SCAN gives cubic K2CdC4N4 (#227) a calculated bandgap of 6.49 eV.